| compound | case | method | remark | binding energy of the defect to the domain wall, positive for attraction [eV] | unsigned energy difference of the defect between the two domains [eV] |
|---|---|---|---|---|---|
| 180° domain wall on (11-20) in wurtzite-type ZnO containing an O vacancy | IDB in the armchair configuration, defect charge q = 0, DW area of 116 Å² per defect | HSE06 on r²SCAN+rVV10 geometries | not checked against measurements | 0.112 | 0.000 |
| F-for-N substitution at the (21-30) 180° domain wall of wurtzite-structure GaN | IDB* domain wall, kink-to-kink distance 2½ cells, step carried by the kinks already present, charge state q = +2, planar defect density of 1 per 87 Å² of wall | r²SCAN on r²SCAN+rVV10 geometries | not checked against measurements; uncorrected for its images' field, which can attract the wall | 0.348 | 0.000 |